DFT results

r2SCAN+rVV10 predicts that La<sub>3</sub>BeSb<sub>5</sub> [P6<sub>3</sub>/mcm] (spin-restricted) has a volume per atom of 27.3 Å3/atom.
HSE06 hybrid DFT gives Mg₂RuCl₆ [No. 148] a calculated smallest direct band-gap energy E<sub>g</sub>,dir of 3.70 eV.
r2SCAN meta-GGA gives Ti<sub>3</sub>Co<sub>4</sub>Ga(12-38) surface [R-3m] a work function Φ of 3.78 eV.
r2SCAN meta-GGA gives Ti<sub>9</sub>B<sub>4</sub>C<sub>7</sub> [R-3m] a volume per atom of 9.7 Å3/atom.
r2SCAN meta-GGA predicts that Be<sub>4</sub>GeAs<sub>4</sub>(110) surface [P-43m] (remark: perhaps lowered by a distortion) has a surface energy σ of 0.58 J m⁻².
r2SCAN+rVV10 predicts that ZnTi<sub>4</sub>Se<sub>8</sub>I [R3m] has a volume per atom of 31.8 Å3/atom.
r2SCAN meta-GGA gives Ti2ZnSb3 [P42/nmc] an elastic shear modulus of 60 GPa and an elastic modulus of 148 GPa.
r2SCAN meta-GGA predicts that HfSbN [Cmcm] has a density of 8.20 g/cc, a cohesive energy of 5.67 eV/atom and an electronic density of states at the Fermi level N(E<sub>F</sub>) of 0.275 per eV per atom.
HSE06 hybrid DFT gives Ce<sub>2</sub>W<sub>3</sub>O<sub>12</sub> [C2/c] a formation enthalpy of -2.69 eV/atom. Experiment gives it a formation enthalpy of -4694 kJ/mol.
r2SCAN meta-GGA predicts that Cs3Cu3Mg2ZnTe6 [Imm2] has an elastic shear modulus of 12 GPa and an elastic modulus of 32 GPa.
HSE06 hybrid DFT predicts that TlAgSi₂O₆ [No. 15] has a calculated smallest direct band-gap energy E<sub>g</sub>,dir of 2.50 eV and a calculated band gap with SOC of 2.38 eV.
HSE06 hybrid DFT gives Sr2SnGeTe4 [R-3m] a calculated bandgap of 1.68 eV.
r2SCAN meta-GGA gives AgInSn<sub>2</sub>Se<sub>2</sub>S<sub>4</sub> [I4<sub>1</sub>/amd] a volume per atom of 23.8 Å3/atom.
r2SCAN meta-GGA predicts that CaSmHf<sub>3</sub>N<sub>5</sub> [R3m] has a formation enthalpy of -1.82 eV/atom.
r2SCAN+rVV10 predicts that Na<sub>6</sub>Ba<sub>2</sub>SrTe<sub>6</sub> [P-3m1] has a volume per atom of 35.2 Å3/atom.
r2SCANh gives PbCu16Cd8Si8Te7S24 [Cm] a calculated bandgap of 1.26 eV.